r2SCAN+rVV10 predicts that the Fe_Ti–V_O defect complex at the 180° (100) domain wall in tetragonal BaTiO3 (a and b fixed to SrTiO3, charge state +1, defect sites at (0.5, 0.5, 0.5) and (0, 0.5, 0.5) in the non-polar parent cell, 65 Å² of wall per defect) (remark: not checked against measurements; uncorrected for its images' field, which can attract the wall) has an energy of attraction between the defect and the domain wall (negative if they repel) of 0.039 eV and an absolute domain-to-domain energy difference of the defect of 0.001 eV.

r2SCAN+rVV10 predicts that Lu_Al at the 180° domain wall parallel to (10-10) in hexagonal wurtzite AlN (IDB*-type inversion domain wall (zigzag), defect in the 0 charge state, areal defect density 1/185 Å⁻²) (remark: not checked against measurements) has an energy of attraction between the defect and the domain wall (negative if they repel) of 0.046 eV and an absolute domain-to-domain energy difference of the defect of 0.000 eV.

PBEsol on r2SCAN+rVV10 geometries predicts that Si in place of Ga at the 180° domain wall on (11-20) in wurtzite GaN (the armchair inversion boundary, charge +1, one defect per 114 Å² of wall) (remark: not checked against measurements; uncorrected for its images' field, which can attract the wall) has an energy of attraction between the defect and the domain wall (negative if they repel) of 0.123 eV and an absolute domain-to-domain energy difference of the defect of 0.000 eV.

HSE06 on r2SCAN+rVV10 geometries gives a vacancy of O at the 180° domain wall on (010) in polar orthorhombic (Pca21) ZrO2 (with the tetragonal pattern kept and the polar layers in register, charge 0, defect at (0.25, 0.25, 0.25) of the non-polar parent's cell, 4-fold O site, one defect per 54 Å² of wall) (remark: not checked against measurements) an energy of attraction between the defect and the domain wall (negative if they repel) of -0.014 eV and an absolute domain-to-domain energy difference of the defect of 0.003 eV.